Relaxed structures from a DFT study of the reaction SiH3(NiPr2) → SiH3* + NiPr2* (dissociative adsorption) on bare GaN(10-10)

They can include metastable forms, forms that only their symmetry keeps from distorting, and reference structures, such as a clean host or a free molecule. Many lattices were held, and may come from another functional. Learned potentials proposed many of the starting structures, and made any amorphous part.

A slab (6 C, 48 Ga, 17 H, 49 N and 1 Si atoms), relaxed in r2SCAN+rVV10 with the first 48 atoms held:
121
Lattice="10.8451 0 0 -4.9375 9.0948 0 0 0 27.5" pbc="T T F"
N 8.517 0.959 6
N 0.464 2.475 6
N 3.256 3.991 6
N 6.048 5.507 6
N -2.005 7.022 6
N 0.787 8.538 6
Ga 1.319 0.9 6.248
Ga 4.111 2.416 6.248
Ga 6.903 3.932 6.249
Ga -1.15 5.448 6.248
Ga 1.642 6.963 6.248
Ga 4.434 8.479 6.248
Ga 6.825 0.746 6.797
Ga -1.228 2.262 6.797
Ga 1.564 3.777 6.797
Ga 4.356 5.293 6.797
Ga -3.697 6.809 6.797
Ga -0.904 8.325 6.797
N 3.105 0.939 6.881
N 5.897 2.455 6.882
N -2.155 3.97 6.882
N 0.637 5.486 6.881
N 3.429 7.002 6.881
N -4.624 8.518 6.881
N 7.118 0.207 8.729
N -0.935 1.723 8.729
N 1.857 3.238 8.729
N 4.649 4.754 8.729
N -3.404 6.27 8.729
N -0.612 7.786 8.729
Ga -0.011 0.02 8.779
Ga 2.781 1.536 8.779
Ga 5.574 3.052 8.779
Ga -2.48 4.567 8.779
Ga 0.313 6.083 8.779
Ga 3.105 7.599 8.779
N 1.699 0.199 9.649
Ga 8.215 1.515 9.622
N 4.491 1.715 9.649
Ga 0.163 3.03 9.622
N 7.283 3.232 9.65
Ga 2.955 4.546 9.622
N -0.77 4.747 9.649
Ga 5.747 6.062 9.622
N 2.023 6.262 9.649
Ga -2.306 7.577 9.622
N 4.815 7.778 9.649
Ga 0.486 9.093 9.622
Ga 1.394 0.764 11.504
N 8.53 0.969 11.492
Ga 4.185 2.281 11.508
N 0.464 2.472 11.479
Ga 6.984 3.783 11.51
N 3.239 3.986 11.492
Ga -1.069 5.301 11.508
N 6.046 5.5 11.479
Ga 1.72 6.818 11.508
N -2.001 7.021 11.479
Ga 4.507 8.342 11.509
N 0.796 8.54 11.481
Ga 4.332 5.322 12.345
Ga 7.13 6.839 12.34
Ga -0.918 8.363 12.341
Ga 6.82 0.783 12.355
N 3.09 0.969 12.404
Ga -1.222 2.301 12.397
N 5.88 2.479 12.408
Ga 1.523 3.792 12.395
N -2.168 3.995 12.398
N 0.624 5.511 12.4
N 3.415 7.03 12.408
N -4.638 8.545 12.401
N 4.661 4.727 14.245
N 7.452 6.238 14.231
N -0.592 7.763 14.233
Ga 0.002 0.001 14.31
N 7.137 0.189 14.253
Ga 2.792 1.518 14.317
N -0.898 1.728 14.281
Ga 5.598 3.02 14.335
N 1.832 3.21 14.29
Ga -2.445 4.528 14.31
Ga 0.324 6.038 14.315
Ga 3.114 7.566 14.337
Ga 5.346 0.146 14.866
Ga 8.156 1.658 14.915
Ga 2.869 4.686 14.868
Ga 5.667 6.209 14.859
Ga -2.379 7.711 14.851
N 1.704 0.194 15.134
N 7.283 3.244 15.147
N -0.787 4.78 15.148
N 4.814 7.786 15.144
N 4.485 1.719 15.156
Ga 0.093 3.152 15.182
N 2.012 6.27 15.152
H 8.88 1.141 16.817
H 1.909 1.476 16.981
H 3.565 3.007 16.962
H 2.246 4.243 16.95
H -2.061 4.199 17.11
H 0.334 5.416 17.267
H -4.815 9.049 17.257
N 0.232 2.617 17.407
C 2.693 3.405 17.496
Si 10.133 1.094 17.636
C 1.69 2.264 17.712
C -1.865 3.811 18.11
H 8.418 2.882 18.235
C -0.368 3.665 18.349
C 0.286 5.041 18.292
H 3.036 3.836 18.441
H 1.279 5.064 18.737
H -2.264 4.516 18.844
H -0.341 5.729 18.867
H 9.676 1.01 19.045
C 1.905 1.682 19.108
H 2.953 1.381 19.189
H 1.299 0.792 19.303
H -0.226 3.259 19.361
H 1.712 2.415 19.896

A slab (6 C, 48 Ga, 17 H, 49 N and 1 Si atoms), relaxed in r2SCAN+rVV10 with the first 48 atoms held:
121
Lattice="10.8451 0 0 -4.9375 9.0948 0 0 0 27.5" pbc="T T F"
N 8.517 0.959 6
N 0.464 2.475 6
N 3.256 3.991 6
N 6.048 5.507 6
N -2.005 7.022 6
N 0.787 8.538 6
Ga 1.319 0.9 6.248
Ga 4.111 2.416 6.248
Ga 6.903 3.932 6.249
Ga -1.15 5.448 6.248
Ga 1.642 6.963 6.248
Ga 4.434 8.479 6.248
Ga 6.825 0.746 6.797
Ga -1.228 2.262 6.797
Ga 1.564 3.777 6.797
Ga 4.356 5.293 6.797
Ga -3.697 6.809 6.797
Ga -0.904 8.325 6.797
N 3.105 0.939 6.881
N 5.897 2.455 6.882
N -2.155 3.97 6.882
N 0.637 5.486 6.881
N 3.429 7.002 6.881
N -4.624 8.518 6.881
N 7.118 0.207 8.729
N -0.935 1.723 8.729
N 1.857 3.238 8.729
N 4.649 4.754 8.729
N -3.404 6.27 8.729
N -0.612 7.786 8.729
Ga -0.011 0.02 8.779
Ga 2.781 1.536 8.779
Ga 5.574 3.052 8.779
Ga -2.48 4.567 8.779
Ga 0.313 6.083 8.779
Ga 3.105 7.599 8.779
N 1.699 0.199 9.649
Ga 8.215 1.515 9.622
N 4.491 1.715 9.649
Ga 0.163 3.03 9.622
N 7.283 3.232 9.65
Ga 2.955 4.546 9.622
N -0.77 4.747 9.649
Ga 5.747 6.062 9.622
N 2.023 6.262 9.649
Ga -2.306 7.577 9.622
N 4.815 7.778 9.649
Ga 0.486 9.093 9.622
Ga 1.39 0.763 11.505
N 8.517 0.955 11.482
Ga 4.194 2.271 11.51
N 0.449 2.471 11.488
Ga 6.983 3.785 11.51
N 3.259 3.988 11.478
Ga -1.072 5.298 11.512
N 6.05 5.504 11.479
Ga 1.717 6.829 11.51
N -1.999 7.02 11.48
Ga 4.508 8.339 11.507
N 0.802 8.552 11.495
Ga 1.543 3.809 12.337
Ga 4.339 5.328 12.345
Ga -3.71 6.84 12.346
Ga -0.916 8.362 12.344
Ga 6.835 0.788 12.402
N 3.087 0.963 12.397
Ga 9.579 2.28 12.388
N 5.887 2.48 12.407
N 8.673 3.995 12.408
N 0.624 5.515 12.404
N 3.413 7.032 12.411
N 6.205 8.542 12.402
N 1.871 3.215 14.228
N 4.668 4.729 14.237
N -3.387 6.244 14.24
N -0.595 7.766 14.245
N 7.157 0.212 14.308
Ga 2.792 1.504 14.318
N 9.899 1.698 14.27
Ga 5.613 3.019 14.327
Ga 8.37 4.518 14.33
Ga 0.325 6.052 14.333
Ga 3.118 7.578 14.335
Ga 5.905 9.091 14.314
Ga 5.347 0.157 14.869
Ga 0.083 3.179 14.851
Ga 2.879 4.69 14.855
Ga 5.672 6.206 14.868
Ga -2.386 7.724 14.867
N 1.691 0.201 15.142
N 4.475 1.73 15.122
N -0.778 4.757 15.146
N 2.021 6.261 15.146
Ga 8.185 1.629 15.189
N 7.271 3.247 15.172
N 4.817 7.783 15.154
H 0.252 1.467 16.599
H 2.266 8.414 16.75
H -1.527 3.42 16.975
H 5.812 1.521 17.22
H 0.77 3.021 17.323
H 4.683 8.906 17.31
N 8.488 1.571 17.429
C 0.124 2.142 17.452
C -1.3 2.628 17.7
C 2.686 8.352 17.754
C 8.814 0.184 17.949
H 6.804 3.66 17.88
H 3.01 7.316 17.872
Si 6.878 2.195 17.976
H 0.54 1.596 18.302
H 1.893 8.546 18.484
C -1.354 3.302 19.076
H -0.643 4.133 19.058
H 8.514 3.732 19.302
C 9.252 0.108 19.41
H 6.737 1.832 19.413
H 10.204 0.599 19.602
H 4.44 8.147 19.665
H -1.071 2.635 19.89
H 8.5 0.524 20.085

A slab (6 C, 48 Ga, 17 H, 49 N and 1 Si atoms), relaxed in r2SCAN+rVV10 with the first 48 atoms held:
121
Lattice="10.8451 0 0 -4.9375 9.0948 0 0 0 27.5" pbc="T T F"
N 8.517 0.959 6
N 0.464 2.475 6
N 3.256 3.991 6
N 6.048 5.507 6
N -2.005 7.022 6
N 0.787 8.538 6
Ga 1.319 0.9 6.248
Ga 4.111 2.416 6.248
Ga 6.903 3.932 6.249
Ga -1.15 5.448 6.248
Ga 1.642 6.964 6.248
Ga 4.434 8.479 6.248
Ga 6.825 0.746 6.797
Ga -1.228 2.262 6.797
Ga 1.564 3.777 6.797
Ga 4.356 5.293 6.797
Ga -3.697 6.809 6.797
Ga -0.904 8.325 6.797
N 3.105 0.939 6.881
N 5.898 2.455 6.882
N -2.156 3.97 6.882
N 0.637 5.486 6.881
N 3.429 7.002 6.882
N -4.624 8.518 6.882
N 7.118 0.207 8.729
N -0.935 1.723 8.729
N 1.857 3.238 8.729
N 4.649 4.754 8.729
N -3.404 6.27 8.729
N -0.612 7.786 8.729
Ga -0.011 0.02 8.779
Ga 2.781 1.536 8.779
Ga 5.574 3.052 8.779
Ga -2.48 4.567 8.779
Ga 0.313 6.083 8.779
Ga 3.105 7.599 8.779
N 1.699 0.199 9.649
Ga 8.215 1.515 9.622
N 4.491 1.715 9.649
Ga 0.162 3.03 9.622
N 7.283 3.232 9.65
Ga 2.955 4.546 9.622
N -0.77 4.747 9.649
Ga 5.746 6.062 9.622
N 2.023 6.262 9.649
Ga -2.306 7.578 9.622
N 4.815 7.778 9.649
Ga 0.486 9.093 9.622
Ga 1.403 0.754 11.511
N 8.501 0.955 11.489
Ga 4.19 2.271 11.508
N 0.469 2.471 11.478
Ga 6.981 3.782 11.513
N 3.258 3.989 11.479
Ga -1.073 5.314 11.511
N 6.053 5.503 11.48
Ga 1.714 6.824 11.506
N -1.99 7.036 11.495
Ga 4.504 8.341 11.505
N 0.787 8.535 11.482
Ga 9.598 2.292 12.337
Ga 1.547 3.812 12.347
Ga 4.341 5.325 12.346
Ga -3.707 6.843 12.344
Ga 6.785 0.764 12.391
N 3.095 0.966 12.407
N 5.88 2.479 12.409
N -2.167 3.998 12.403
N 0.622 5.517 12.413
N 3.411 7.026 12.401
Ga -0.896 8.369 12.404
N 6.202 8.54 12.396
N -0.918 1.699 14.228
N 1.876 3.212 14.239
N 4.666 4.727 14.24
N -3.385 6.249 14.244
N 7.108 0.182 14.272
Ga 2.822 1.502 14.327
Ga 5.579 3 14.332
Ga 8.379 4.537 14.33
Ga 0.326 6.063 14.338
Ga 3.111 7.571 14.312
N -0.572 7.793 14.308
Ga 5.908 9.083 14.316
Ga 8.14 1.661 14.851
Ga 0.087 3.174 14.859
Ga 2.881 4.687 14.873
Ga 5.67 6.206 14.864
Ga -2.382 7.735 14.871
N 1.683 0.212 15.122
N 7.278 3.239 15.144
N -0.771 4.746 15.146
N 4.807 7.777 15.134
Ga 5.395 0.113 15.194
N 4.479 1.73 15.175
N 2.025 6.265 15.158
H 3.353 8.977 16.596
H -0.593 6.932 16.736
H 6.575 1.888 16.97
H 3.001 0.124 17.204
H 8.864 1.408 17.326
H 1.818 7.363 17.319
N 5.684 0.067 17.422
C 8.183 0.555 17.452
C 6.776 1.089 17.696
C -0.2 6.88 17.752
H 4.079 2.226 17.873
H 0.081 5.836 17.902
Si 4.094 0.758 17.955
C 1.019 7.767 17.951
H 3.638 9.087 18.303
H -1.003 7.122 18.457
C 6.739 1.767 19.07
H 7.48 2.573 19.052
H 5.777 2.232 19.291
H 3.943 0.398 19.393
C 1.445 7.682 19.415
H 2.41 8.146 19.611
H 1.538 6.623 19.673
H 6.995 1.093 19.887
H 0.702 8.122 20.084
